Computed values

[r2SCAN] SrAl2As2O7 [R-3c, no. 167]: volume = 15 Å³ per atom